DFT results

Task: estimate the TM result for Ca$_3$Pt$_2$Ge$_3$ [P2$_1$/m, no. 11].
Answer: DOS near E$_F$ (about ±0.4 eV) 0.498 states/eV per atom

Q: What does BEEF-vdW give for Ge$_{As}$ (8-fold site) in Zr$_3$Ti$_4$As$_4$ [Immm, no. 71] (12.5% Ge doping)?
A: The DOS near E$_F$ (about ±0.4 eV) is 0.741 states/eV per atom.

Q: What does hybrid DFT (HSE06) give for TaIr$_5$Al$_4$ [P4/mmm, no. 123]?
A: The DOS near E$_F$ (about ±0.4 eV) is 0.155 states/eV per atom.

Q: What does DFT (r2SCAN) give for neutral Pd$_{W}$ in MgWPd$_6$ [P4/mmm, no. 123] (supercell size: 32 atoms)?
A: The DOS near E$_F$ (about ±0.4 eV) is 0.608 states/eV per atom.

Q: What does WC give for Lu substituting for Au (next to 10 Au and 2 Sn) in Au5Sn [R32] (1 in 20)?
A: The DOS near E$_F$ (about ±0.4 eV) is 0.315 states/eV per atom.

Q: What does hybrid DFT (HSE06) give for Si$_{Pt}$ in A15 Ti$_3$Pt (1 out of 8)?
A: The DOS near E$_F$ (about ±0.4 eV) is 0.759 states/eV per atom.

Q: What does DFT (r2SCAN) give for C$_{N}$ in RuN$_2$ [Pnnm, no. 58] (12.5% C doping)?
A: The DOS near E$_F$ (about ±0.4 eV) is 0.360 states/eV per atom.

Task: estimate the DFT (LDA) result for neutral V$_{Au}$ in Y$_2$AuCuSi$_2$ [P$\bar{6}$m2, no. 187] (supercell size: 24 atoms).
Answer: DOS near E$_F$ (about ±0.4 eV) 0.483 states/eV per atom

Q: What does MS-PBEl give for As$_{Ge}$ in YFe$_2$Ge$_2$ [I4/mmm, no. 139] (10% As doping)?
A: The DOS near E$_F$ (about ±0.4 eV) is 0.558 states/eV per atom, the spin polarization near E$_F$ is -33.07 % and the highest spin moment of any atom is 1.046 μ_B.

Q: What does BEEF-vdW give for Sn$_{Al}$ in Ag$_5$Al [Cm, no. 8] (1 out of 6)?
A: The DOS near E$_F$ (about ±0.4 eV) is 0.265 states/eV per atom.

Task: estimate the optB88-vdW result for Co$_4$Ag$_5$Cu$_3$ [P3m1, no. 156].
Answer: DOS near E$_F$ (about ±0.4 eV) 0.725 states/eV per atom, spin polarization near E$_F$ -55.12 % and highest spin moment of any atom 1.696 μ_B

Q: What does HISS give for Pt$_3$Te$_8$ [R$\bar{3}$, no. 148]?
A: The DOS near E$_F$ (about ±0.4 eV) is 0.349 states/eV per atom.

Task: estimate the DFT (LDA) result for a neutral Ti-on-Mo antisite in Ti4NbMo3C4 [R3m] (24-atom cell).
Answer: DOS near E$_F$ (about ±0.4 eV) 0.793 states/eV per atom

Q: What does optB88-vdW give for Co$_2$Pt$_5$Ni$_5$ [C2/m, no. 12]?
A: The DOS near E$_F$ (about ±0.4 eV) is 1.334 states/eV per atom, the spin polarization near E$_F$ is -41.20 % and the highest spin moment of any atom is 1.824 μ_B.

Q: What does hybrid DFT (HSE06) give for BaSi$_2$ [P6/mmm, no. 191]?
A: The DOS near E$_F$ (about ±0.4 eV) is 0.463 states/eV per atom.

Task: estimate the r2SCAN-L result for neutral V$_{Pt}$ (next to 1 Hf and 11 Pt) in HfPt$_8$ [I4/mmm, no. 139] (supercell size: 27 atoms).
Answer: DOS near E$_F$ (about ±0.4 eV) 0.837 states/eV per atom